Calculated properties

## BiC<sub>4</sub>O<sub>6</sub>Sb in Cm, no. 8
rVV10 results
heat of formation: -0.96 eV atom⁻¹

## RbNaSb2S4 in C2
HSE06 hybrid DFT results
lowest Γ-point phonon frequency excluding acoustic modes (imaginary reported as negative): -31.91 cm^-1

## Al<sub>4</sub>AuMg in C2/m, no. 12
GGA-PBEsol results
density of states N(E) averaged over approximately E<sub>F</sub> ± 0.2 eV: 0.365 states/eV per atom
Hill-averaged shear modulus G<sub>H</sub>: 19.44 GPa
VRH Young's modulus: 54.17 GPa
ν (Hill average): 0.393
polycrystalline longitudinal elastic wave velocity v<sub>l</sub>: 4.519 km/s
polycrystalline shear wave velocity: 1.895 km/s

## rhombohedral As<sub>2</sub>Te<sub>3</sub>, +1.6% equibiaxial strain in (0001)
HISS results
calculated energy band gap: 0.49 eV
lab value: unstrained As2Te3 (amorphous): optical gap 0.82 eV (298 K, Tauc extrapolation, optical absorption)

## GaAlAsBi in P3m1
r2SCAN meta-GGA results
ρ: 5.794 g cm⁻³
average nearest-neighbor distance ⟨d<sub>NN</sub>⟩: 2.558 Å
lattice parameter a: 4.240 Å
c lattice constant: 14.01 Å
mean bond length between the Bi site and its 4 nearest neighbours: 2.683 Å

## O<sub>4</sub>SbSc in I4<sub>1</sub>/a, no. 88
GGA-PBEsol results
lowest Γ-point phonon frequency excluding acoustic modes (imaginary reported as negative): -103.6 cm^-1
average electronic part of the relative permittivity: 5.281
polarization-averaged long-wavelength refractive index: 2.298
Δn (n<sub>e</sub> − n<sub>o</sub>): -0.088

## CoNi8 in I4/mmm
WC results
magnetic moment: 0.75 μB/atom

## Zr2Ag3Ge in Pmm2
HSE12s results
atomic volume: 18.6 Å³ per atom

## NiO<sub>2</sub> in P6<sub>3</sub>mc, no. 186, -0.75% equibiaxial strain in (0001)
vdW-DF-cx results
remark: doubtful: it relaxed to a cell whose proportions differ from the given one's by over 8%
atomic volume: 9.5 Å³ per atom

## Mn<sub>2</sub>V in I4/mmm, no. 139
GGA-PBEsol results
incompressibility: 275 GPa

## Ta3Ir2NiZnAl2 in Amm2
GGA-PBEsol results
calculated energy band gap: 0.00 eV

## BaP<sub>2</sub>S<sub>8</sub>Ti in P-3, no. 147, +3% equibiaxial strain in (0001)
r2SCAN meta-GGA results
E<sub>strain</sub>: 10.23 meV per atom
mean in-plane stress σ<sub>∥</sub> (positive = tensile): 2.328 GPa

## AsSbOS2 in P4/nmm
rVV10 results
remark: without LO-TO splitting
highest Γ-point phonon frequency: 447 cm^-1

## Hf<sub>2</sub>N<sub>4</sub>RuZr in P-6m2, no. 187
AM05 results
atomic volume: 11.1 Å³ per atom

## Sr2AgZn in P4/mmm
DFT-LDA results
density of states N(E) averaged over approximately E<sub>F</sub> ± 0.2 eV: 0.836 states/eV per atom

## AlAs<sub>2</sub>In<sub>6</sub>P<sub>5</sub> in R3m, no. 160
DFT-LDA results
calculated energy band gap: 0.18 eV

## CaMg6Y in P-6m2
PET-OMat-S (machine-learned potential) results
Hill-averaged shear modulus G<sub>H</sub>: 14.88 GPa
VRH Young's modulus: 38.99 GPa
elastic tensor component C<sub>11</sub>: 53.27 GPa
elastic tensor component C<sub>12</sub>: 30.54 GPa
elastic tensor component C<sub>13</sub>: 18.54 GPa
elastic tensor component C<sub>33</sub>: 66.29 GPa

## CaGePd<sub>3</sub> in P4mm, no. 99
vdW-DF3-opt1 results
heat of formation: -0.68 eV atom⁻¹

## C<sub>4</sub>Ti<sub>3</sub>W in Pmm2, no. 25
r2SCAN+SOC results
atomic volume: 10.7 Å³ per atom

## Nb2Mo2CN3 in P3m1
LDA (VWN) results
density of states N(E) averaged over approximately E<sub>F</sub> ± 0.2 eV: 0.268 states/eV per atom

## Al<sub>2</sub>BiNi<sub>3</sub> in P-6m2, no. 187
r2SCAN meta-GGA results
atomic volume: 15.6 Å³ per atom

## InSTeY in R3m, no. 160
HSE06 hybrid DFT results
incompressibility: 23 GPa

## VCo3S4 in P-43m
HSE06 hybrid DFT results
elastic tensor component C<sub>11</sub>: 119.2 GPa
elastic tensor component C<sub>12</sub>: 28.29 GPa
elastic tensor component C<sub>44</sub>: -6.54 GPa

## orthorhombic GaLaO<sub>3</sub>, +1.5% equibiaxial strain in (001)
r2SCAN meta-GGA results
E<sub>strain</sub>: 4.544 meV per atom
mean in-plane stress σ<sub>∥</sub> (positive = tensile): 3.993 GPa